pristine (110) facet of W, ordered monolayer of the thiol C6HF5S (R-SH → RS* + ½ H2, R = pentafluorophenyl); r2SCAN+rVV10 on rev-vdW-DF2 geometries (remark: not checked against measurements; a small difference, which magnifies errors; at one density or more, a packing with broken molecules is lower, so the layer may not last); ΔE per added molecule (2.83 → 3.54 molecules/nm², ΔE < 0 favorable): -2.6 eV; ΔE per added molecule (3.54 → 4.04 molecules/nm², ΔE < 0 favorable): -2.9 eV
Ir(111) surface with a (2×2) overlayer of O in fcc hollows at 0.25 ML coverage, band of the scissor of CH2 bonded to two C (the higher in wavenumber of 2 such; one mode per cell) at the reacting site after the step Ru(EtCp)2 → C14H17Ru* + H* (Ru(EtCp)2 dissociates at a C-H bond of an ethyl's CH3), simulation cell of 1.0 nm²; rev-vdW-DF2 (remark: such values missed their lab check in r2SCAN+rVV10; the product may have lower forms); ω_harm: 1400 cm^-1
Ga dangling bond back-bonded to three N atoms near the Al₂O₃/Al₀.₂₅Ga₀.₇₅N(0001) interface, 0.9 Å into the Al0.25Ga0.75N from interface 1, the Ga face, (0001), of Al0.25Ga0.75N against Al2O3, total charge 0, reaction: Ga-H + NH3 → Ga-NH2 + H2; DFT (r2SCAN) (remark: one path at one site in one model; an end point may not be fully relaxed; not checked against measurements); activation barrier in the forward direction: 0.75 eV; barrier height for the reverse reaction: 0.74 eV; reaction energy, ΔE: 0.01 eV
TiF₃ adsorbed on Ti₅Si₃(0001) exposing both Si and Ti atoms; rev-vdW-DF2 (remark: this method missed its lab check; the program warned about an electronic state); energy of adsorption (negative = exothermic): -3.58 eV; reaction energy of formation from solid titanium, gaseous HF and gaseous H₂: -6.78 eV
β-Si3N4 (P63/m), Os on Si's site, charge -1, spin 1/2, about Cs symmetry, nucleus: Os with 5 N at 1.89 to 2.46 Å, part of the defect and with the most spin; r2SCAN on HSE06 geometries (remark: transition-metal guests' couplings missed their lab check; the orbital term is left out, and may be large; the isotropic part lacks core polarization; in a test radical the isotropic part was over 25% off the all-electron value); Os-189 anisotropic HFCC b (A∥ = a + 2b): 74.3 MHz
α-aluminum(III) oxide, As substituting for O (As_O); DFT (r2SCAN); Bader charge of the As atom in charge state +4: 1.09 e; Bader charge of the As atom in charge state +3: 0.44 e
pristine cobalt (0001) substrate, N atom (bonded to C and N, and to Co of the surface) of intact adsorbed 1,2,4-triazole, adsorbed at an areal density of 1.19/nm²; r2SCAN+rVV10; N–C bond length: 1.33 angstrom; internuclear distance of the nitrogen-nitrogen bond: 1.35 angstrom; N–Co(surf) bond length: 2.01 angstrom; vertical offset Δz from the highest non-H atom of the pre-adsorption surface: 2.2 angstrom
thermal ALD of TaN on the N-terminated TaN(101̄1) surface of the ε phase, with TaI₅ as the first and (CH₃)₃CNH₂ as the second reactant, doses: 10 Pa for 2 s then 100 Pa for 10 s, with 5 s purges; a mean-field microkinetic model on r2SCAN+rVV10//rev-vdW-DF2 (worse than guessing on published processes) (remark: this model missed its lab check; the model lacks some of a nitride's states, so a lack of growth may be false; no growth of TaN, with solid C favoured; that may be false, as this functional puts deposition too far uphill); net N GPC at 300 °C: 0.00 atoms/nm²; net Ta GPC at 300 °C: 0.00 atoms/nm²; net N GPC at 400 °C: 0.00 atoms/nm²; net Ta GPC at 400 °C: 0.00 atoms/nm²
the reaction Mo(N(CH3)2)4* + H* → Mo(N(CH3)2)3* + HN(CH3)2* on Si-terminated hexagonal MoSi2(10-11); harmonic transition-state theory on RPBE//rev-vdW-DF2 (remark: only an estimate, as no saddle converged; further bonds break past the saddle); lg(kf/s⁻¹) at 200 °C, site-normalised, unit coverages: 5.9; lg(kf/s⁻¹) at 300 °C, site-normalised, unit coverages: 7.5; lg(kf/s⁻¹) at 400 °C, site-normalised, unit coverages: 8.7; log10 of the reverse reaction rate per site in s⁻¹ at unit coverages and 300 °C: -6.3
amorphous InGaZnO4 with 6.9 OH per nm², reaction OH* + NH3 → NH2* + H2O (surface group's replacement), 1.16 nm² cell; RPBE//r2SCAN+rVV10 (remark: not checked against measurements; a higher saddle may lie on the way; one patch of a glass that a learned potential made; the barrier may be largely the molecule's release from another site); transition-state energy above the adsorbed reactants: 0.98 eV; barrier height measured from the separated reactants: 0.56 eV; Ea,rev (from adsorbed products): 0.63 eV; overall energy barrier including desorption (largest rise from any state to a subsequent one): 0.98 eV
ordered In₀.₂₅Al₀.₇₅As (No. 215), Ni substituting for In (Ni_In), chemically ordered alloy; r2SCAN with HSE06 band edges (remark: less sure for a partly filled d or f shell; this method missed its lab check); ε(-1/0) − Ev: 0.83 eV; Ec − ε(-1/0): 1.32 eV; ε(-2/-1) − Ev: 1.75 eV; Ec − ε(-2/-1): 0.40 eV
reaction Si₃H₈* → SiH₃SiH₂SiH₂* + H* on Si-terminated MnP-type RhSi(011) (axes b < a < c) precovered with 12.6 Si per nm², A = 1.58 nm²; harmonic transition-state theory on r2SCAN+rVV10//rev-vdW-DF2 (remark: the same calculation in rev-vdW-DF2 missed its lab check on clean surfaces' barriers; the search may have missed a lower arrangement of the layer); log10 of the forward rate constant in s⁻¹ at 200 °C: 9.6; log10 of the forward rate constant in s⁻¹ at 300 °C: 9.9; log10 of the forward rate constant in s⁻¹ at 400 °C: 10.2; log10 of the reverse reaction rate per site in s⁻¹ at unit coverages and 300 °C: 2.2; log10 of the reactive sticking probability at 300 °C: -2.0
bare wurtzite ZnO(10-10), reaction Si2Cl6 → SiCl3* + SiCl3* (dissociative adsorption; SiCl3 = trichlorosilyl), 1.34 nm² cell; rev-vdW-DF2//r2SCAN+rVV10 (remark: not checked against measurements); reactant adsorption energy (negative if bound): -1.89 eV; E_rxn (product vs. separated reactants): -2.56 eV
beta-gallium sesquioxide (No. 12), oxygen divacancy (Vac_O–Vac_O), charge +1, spin 1/2, on the O site with 3 Ga at a mean 1.91 Å and the O site with 3 Ga at a mean 1.87 Å, about C1 symmetry, nucleus: O with 3 Ga at 1.85 to 1.95 Å, 1.9 Å from the atom with the most spin; hybrid DFT (HSE06) (remark: this charge is never the stable one); ¹⁷O A-tensor eigenvalue of smallest magnitude: -16.6 MHz; ¹⁷O A-tensor eigenvalue of intermediate magnitude: -16.9 MHz; ¹⁷O principal hyperfine coupling constant (largest in magnitude): -35.0 MHz; core spin-polarisation contribution to A_iso(¹⁷O): 4.36 MHz
α-quartz SiO₂(101̄0) with 7.6 vicinal silanols per 100 Å², etch step (*O)SiF3 + HF(g) + H2O(g) → *OH + H2O(g) + SiF4(g) (HF breaking the last Si-O back bond, with H2O as the proton's relay; once the site has reacted with 2 HF), in-plane cell area of 1.31 nm²; HSE06-D3(BJ)//r2SCAN+rVV10 (remark: not checked against measurements); ΔE_ads of the co-adsorbed reactant pair (negative if favorable): -1.26 eV; net energy change from isolated reactants to isolated products: -0.16 eV; ΔEr for the most favorable site identified (isolated reactants → isolated products): -0.24 eV; ΔE (separated reactants → adsorbed products): -0.70 eV; ΔE_des for removal of both gas-phase products: 0.54 eV
monoclinic hafnium(IV) oxide (No. 14), Cu-Zr pair (Cuᵢ–Zr_Hf), charge +2, spin 1/2, about C1 symmetry, nucleus: O with 1 Cu at 1.90 Å and 3 Hf at 2.14 to 2.20 Å, 1.9 Å from the atom with the most spin, the higher in isotropic coupling's size of 2 such; r2SCAN on HSE06 geometries (remark: in a test radical the isotropic part was over 25% off the all-electron value); ¹⁷O A_iso: -36.2 MHz; axial component of the ¹⁷O hyperfine tensor, (A∥ − A_iso)/2: -18.6 MHz
tantalum diboride (No. 191), Ga substituting for Ta (Ga_Ta); RPBE on r2SCAN geometries (remark: not checked against measurements); dissolution energy of Ga with elemental bulk Ga and Ta as reference states: 3.87 eV
a-Zr₂Al₂O₇, reaction Zr-O + H2 → Zr-H + H-O of one molecule with one Zr-O bond, one typical site: 2.21 Å bond, attacked Zr with 7 O neighbors, leaving O with 2 Al and 1 Zr neighbors, angles to the bond 97° and 139°; r2SCAN+rVV10 (remark: a learned potential made the glass); ZPE correction to the energy of the reactant complex (relative to the isolated molecule and pristine glass): 0.21 eV
monatomic iodine adsorbed on the (110) facet of RhAl terminated by both Al and Rh after uptake of 7.9 phosphorus adatoms per square nanometer, A = 1.01 nm²; rev-vdW-DF2 (remark: the layer has a lower arrangement that the search missed; the search may have missed a lower arrangement of the layer); adsorbate net charge from Bader charge analysis: -0.58 e; ΔΦ_ads: 0.29 eV; highest harmonic vibrational frequency of the adsorbate: 106 cm^-1
excess Sb atom in non-crystalline MoN, initially placed in the largest voids and relaxed, averaged over sites; RPBE on r2SCAN geometries (remark: not checked against measurements; a learned potential made the glass; an estimate, as the glass settled further at some sites); solution energy relative to bulk Sb: 2.17 eV
dissociation of adsorbed Si₃H₈ into adsorbed SiH₃SiH₂ and SiH₃ on the Si-terminated TaSi₂(101̄2) surface precovered with 11.8 silicon atoms per nm², A = 1.53 nm²; optB88-vdW//rev-vdW-DF2 (remark: the same calculation in rev-vdW-DF2 missed its lab check on clean surfaces' barriers); activation energy (Ea) relative to the adsorbed reactant state: 1.15 eV; Ea of the reverse step, with the products adsorbed apart as the reference: 2.41 eV; apparent activation energy relative to the gas-phase reactant: 0.38 eV
diffusion of the pair of substitutional Sb and a vacancy on Si sites in bulk tetragonal WSi2; DFT (r2SCAN) (remark: this method missed its lab check); energy barrier for migration: 1.06 eV
P-doped amorphous SiO2 (PSG) with eight Si atoms for every P atom (simulation cell Si₃₂P₄O₇₄), reaction Si-O + H2S → Si-SH + H-O of one molecule with one Si-O bond, single typical site: bond length 1.61 Å, Si under attack with 4 O neighbors, departing O with 2 Si neighbors and a bond angle of 158°; PBE0-D3(BJ) on r2SCAN+rVV10 geometries (remark: the glass is a bond-switching model); calculated zone-centre energy gap of the cell prior to the molecule's arrival: 7.79 eV; calculated reactant-state energy gap of the cell at the Gamma point (molecule alongside): 6.34 eV; calculated HOMO–LUMO gap of the transition-state cell at Γ: 6.42 eV; calculated Γ-point band gap of the product supercell: 6.59 eV
reaction Ti(CH3)Cl3* → Ti(CH2)Cl3* + H* on Al-terminated γ-TiAl(110) precovered with 6.6 C2H5 per nm², A = 1.37 nm²; rev-vdW-DF2 (remark: this method missed its lab check on clean surfaces' barriers; the surface itself rearranges; an adsorbed state may be short-lived; the layer rearranges into a higher form than its reference, and a lower one may exist; may include a further rebuilding of the surface); activation energy (Ea) relative to the adsorbed reactant state: 2.75 eV
amorphous multicomponent oxide with In, Ga and Zn cations in a mole ratio of 1:1:4, Zn atom (bonded to 4 O at 1.93 to 1.97 Å), sample 6, generated by quenching, no defect introduced; DFT (r2SCAN) (remark: such values missed their lab check; a learned potential made the glass); ⁶⁷Zn NMR quadrupolar coupling parameter C_Q: 6.6 MHz; EFG asymmetry parameter η: 0.84
a single Ti adatom at a B step (with a triangular microfacet) of Os(0001); transition-state theory on RPBE with r2SCAN+rVV10's prefactor (remark: the same calculation in r2SCAN+rVV10 missed its lab check on barriers; the prefactor is assumed, and may be tenfold off); single-path rate of adatom descent at the step via atomic exchange at 25 °C: 1.2e-09 s⁻¹; single-path rate of adatom descent at the step via atomic exchange at 100 °C: 2.5e-05 s⁻¹; single-path rate of adatom descent at the step via atomic exchange at 250 °C: 2.1 s⁻¹; single-path rate of adatom descent at the step via atomic exchange at 400 °C: 1100 s⁻¹
indium zinc oxide (amorphous, 5 In per 1 Zn), O atom (bonded to 3 In at 2.07 to 2.14 Å), sample 7, generated by quenching, no defect introduced; HSE06 on r2SCAN geometries (remark: such values missed their lab check; a learned potential made the glass); oxygen-17 quadrupolar coupling C_Q: 4.04 MHz
ordered Hf₀.₅Zr₀.₅O₂ (No. 7), Si-Sc pair (Si_Hf–Sc_Hf), polar orthorhombic phase, Hf and Zr in alternate (001) planes, charge 0, spin 1/2, about C1 symmetry, nucleus: Zr with 7 O at 2.01 to 2.50 Å, 2.5 Å from the atom with the most spin; PBEsol on HSE06 geometries (remark: a lower, rearranged state exists; the isotropic part lacks core polarization); ⁹¹Zr dipolar hyperfine term T (A∥ = a_iso + 2T): -0.43 MHz
NaCl-type MgO with 1 Be substituted for Mg per 16 formula units, (001) film, biaxial ε∥ = +1%, SG Cm, pc axes a ≤ b; DFT-LDA (remark: the same calculation in r2SCAN+rVV10 missed its lab check; r2SCAN+rVV10 missed a lab check of how strain shifts anatase's soft mode); Δε_soft/ε_ion along a: 0.23; soft-mode fraction of the ionic dielectric constant along b: 0.23; soft-mode share of the c-axis lattice permittivity: 0.10
V_In defect in the interface region of Al₂O₃ on In₀.₅Ga₀.₅As(110), 2.6 Å deep in In₀.₅Ga₀.₅As at the lower interface 2, In₀.₅Ga₀.₅As(110)/Al₂O₃, 4 As neighbours; hybrid DFT (HSE06) (remark: one site in one model; one charge is only metastable; includes a wider rearrangement of the stack; the carrier is trapped on other atoms nearby; the defect moves or rebonds away from this site; not converged with the cell's size; an unsure charge correction; this method missed its lab check); Et − Ev (-1/-2), In₀.₅Ga₀.₅As: 1.07 eV; (-1/-2) charge transition level below the CBM of In₀.₅Ga₀.₅As: -0.55 eV; Et − Ev (-1/-2), a-Al₂O₃: 4.37 eV; (-1/-2) charge transition level below the CBM of amorphous Al₂O₃: 1.06 eV
Si0.5Ge0.5(100)-(2×1), with one H on each dimer atom, recoil ejection of SiH from the surface, kick along the outward normal to the group SiH as a whole, which has 2 Si-Si and 1 Si-Ge bonds to the surface and whose Si lies 1.54 Å below the highest atom, 1.22 nm² cell at 0 K; DFT (r2SCAN) (remark: not checked against measurements); E_removal (neutral SiH to infinite separation, unrelaxed): 6.94 eV
gallium monoarsenide, O-B pair (O_As–B_Ga), charge -1, Cs symmetry, local vibrational mode: the 2nd highest of 4; DFT (r2SCAN); harmonic vibrational wavenumber: 548 cm^-1; vibrational wavenumber in the harmonic approximation using a cell with 64 sites and a single k point: 553 cm^-1; harmonic local-mode frequency with boron-10 substituted for the defect's boron-11 atom: 572 cm^-1; harmonic LVM frequency with the defect's ¹⁶O replaced by ¹⁸O: 547 cm^-1